SevenNet-l3i5 (machine-learned potential) gives PuCo3 [R-3m] a cell volume per atom of 13.1 A^3/atom.
PBEsol gives Co7In [Fm-3m] a cell volume per atom of 11.5 A^3/atom.
PET-MAD-S 1.6 (machine-learned potential) gives Tl<sub>3</sub>PoF [Pm-3m] a cell volume per atom of 30.7 A^3/atom.
PBEsol gives HfMgTi2As2 [I4mm] a cell volume per atom of 17.2 A^3/atom.
PBEsol gives Au<sub>2</sub>CuSnTe<sub>4</sub> [I-42m] a cell volume per atom of 29.6 A^3/atom.
PET-OMat-S+D3(BJ) (machine-learned potential) gives C<sub>2</sub>H<sub>7</sub>ClN<sub>4</sub>O<sub>5</sub> [P2<sub>1</sub>/c] (6 GPa) a cell volume per atom of 7.9 A^3/atom.
PBEsol predicts that Co2Pt4AuCu [P4mm] has a cell volume per atom of 13.8 A^3/atom.
SOGGA gives AgZn<sub>5</sub> [P4/mmm] a cell volume per atom of 14.3 A^3/atom.
BLYP+D3(BJ) gives gamma-germanium(IV) nitride [Fd-3m] (under biaxial strain of -2.4% in the (110) plane) a cell volume per atom of 10.1 A^3/atom.
PET-OMat-S (machine-learned potential) gives LaCe<sub>2</sub>In<sub>2</sub> [Imm2] (-1.6% [100] uniaxial strain) a cell volume per atom of 30.3 A^3/atom.
BEEF-vdW gives Sr<sub>2</sub>AgTl [P2<sub>1</sub>/m] a cell volume per atom of 36.2 A^3/atom.
PBEsol predicts that SrGaAlSe4 [#125] has a cell volume per atom of 25.9 A^3/atom.
r2SCAN gives HgZnSeTe [C2] (P1 ordering, 67% unlike pairs) a cell volume per atom of 28.8 A^3/atom.
r2SCAN gives GeSiO<sub>4</sub> [I4<sub>1</sub>md] (under biaxial strain of -3% in the (001) plane) a cell volume per atom of 8.2 A^3/atom.
PBEsol predicts that LuScCu<sub>2</sub>O<sub>2</sub>Se<sub>2</sub> [P4mm] has a cell volume per atom of 14.9 A^3/atom.
r2SCAN+rVV10 gives La5SeP4 [R-3m] a cell volume per atom of 27.8 A^3/atom.